First-principles data

Calculations on Ga substituting for Si in β-ZrSi (Cmcm) (1 in 12) with vdW-DF2 (remark: doubtful: it includes the strain energy of another functional's geometry) yield a substitution energy E_sub of 0.17 eV.

With rev-vdW-DF2, we obtain for monoclinic Sb2Te2Se (Cm) a Hill-averaged shear modulus GH of 20.94 GPa, a Hill Young's modulus EH of 52.13 GPa, a maximum phonon frequency at Γ (simulation cell) of 175.7 cm^-1, an excess enthalpy over a mechanical mixture of R-3m Sb2Te3 and R-3m Sb2Se3 of 8.910 meV/atom and a νH of 0.245.

With SG4, we obtain for zinc on the gallium site in rhombohedral LaPt4CuGa2 (R-3m) (doped with 25% zinc) a density of states N(E) averaged over approximately EF ± 0.4 eV of 0.435 states/eV per atom.

Calculations on tetragonal WCo2Ni (I-4m2) with DFT-LDA (remark: doubtful: it includes the strain energy of another functional's geometry) yield a formation enthalpy of -0.08 eV/atom.